## rhombohedral YThN$_2$ (R-3m)
r2SCAN meta-GGA results
energy of formation: -1.82 eV per atom

## tetragonal Ni$_{12}$In$_2$AlTe$_2$ (I4mm)
r2SCAN meta-GGA results
energy of formation: -0.16 eV per atom

## rhombohedral Ca$_3$TeO$_6$ (R3)
r2SCAN meta-GGA results
energy of formation: -2.61 eV per atom

## tetragonal ZrTc$_4$Ge$_2$ (P4$_2$/mnm)
DFT (PBEsol) results
energy of formation: -0.37 eV per atom

## monoclinic H$_4$TeO$_5$ (C2/c)
HSE06 hybrid DFT results
energy of formation: -0.94 eV per atom

## trigonal Ni$_2$VRe$_2$SbO$_{14}$ (P3)
r2SCAN+U+rVV10 results
energy of formation: -1.70 eV per atom

## trigonal GeSi$_{39}$C$_{40}$ (P3m1)
r2SCAN meta-GGA results
energy of formation: -0.26 eV per atom

## TcP (P213), no spin
r2SCAN meta-GGA results
energy of formation: -0.61 eV per atom

## BaZn2Ga2N4 (P42/m)
DFT (PBEsol) results
energy of formation: -0.43 eV per atom

## BaCaTe2 (R-3m)
r2SCAN+rVV10 results
energy of formation: -2.00 eV per atom

## tetragonal LiAc$_2$I$_3$ (I4/mmm)
r2SCAN meta-GGA results
energy of formation: -1.20 eV per atom

## cubic Ca$_3$Hg$_3$Sb$_4$ (I-43d)
r2SCAN meta-GGA results
energy of formation: -0.61 eV per atom